DFT results

CdCl₂ (cadmium dichloride) (R3̄m), -1% biaxial strain in the (0001) plane by r2SCAN+D3(BJ)-ATM => energy relative to the unstrained cell 1.112 meV/atom, mean in-plane stress, positive in tension -0.720 GPa
1T-hafnium(IV) sulfide, +2% biaxial strain in the (0001) plane by PET-OMat-S+D3(BJ) (machine-learned potential) => energy relative to the unstrained cell 8.770 meV/atom, mean in-plane stress, positive in tension 3.213 GPa
wurtzite GaSb (P63mc), +2.25% shear strain between [1-100] and [11-20] by PET-MAD-S 1.6 (machine-learned potential) => energy relative to the unstrained cell 1.339 meV/atom, shear stress 0.696 GPa
BaSr2Ti3O9 (P-3m1), -0.5% biaxial strain in the (0001) plane by SevenNet-0 (machine-learned potential) => energy relative to the unstrained cell 0.649 meV/atom, mean in-plane stress, positive in tension -1.678 GPa
Al3InAs4 (P-43m), +1% uniaxial strain along [110], other dimensions held by MACE-MPA-0+D3(BJ) (machine-learned potential) => energy relative to the unstrained cell 0.972 meV/atom, uniaxial stress, positive in tension 1.280 GPa
PbSnO₃ (lead metastannate) (Amm2), +0.75% biaxial strain in the (010) plane by DFT (PBEsol) => energy relative to the unstrained cell 0.967 meV/atom, mean in-plane stress, positive in tension 1.781 GPa
O₆Pb₂SnTi (P4mm), -4.5% biaxial strain in the (001) plane by PET-OMat-S (machine-learned potential) => energy relative to the unstrained cell 4.731 meV/atom, mean in-plane stress, positive in tension -2.436 GPa
SSe₂ (C2), -1% biaxial strain in the (001) plane by PBE+D3(BJ) => energy relative to the unstrained cell 0.460 meV/atom, mean in-plane stress, positive in tension -0.256 GPa
CrW₄ (R3̄m), -1% biaxial strain in the (11-20) plane by PET-OMat-S (machine-learned potential) => energy relative to the unstrained cell 4.622 meV/atom, mean in-plane stress, positive in tension -4.926 GPa
GaBAsP (R3m), +0.75% uniaxial strain along [1-100] by rev-vdW-DF2 => energy relative to the unstrained cell 0.510 meV/atom, uniaxial stress, positive in tension 1.294 GPa
WS2, sheet, +3% biaxial strain in its plane by DFT (PBE) => energy relative to the unstrained cell 26.27 meV/atom, mean in-plane stress, positive in tension 4.723 N/m
ordered In₀.₅Al₀.₅N (P3m1), -3% biaxial strain in the (0001) plane, other dimensions held by DFT (PBE) => energy relative to the unstrained cell 28.02 meV/atom, mean in-plane stress, positive in tension -11.81 GPa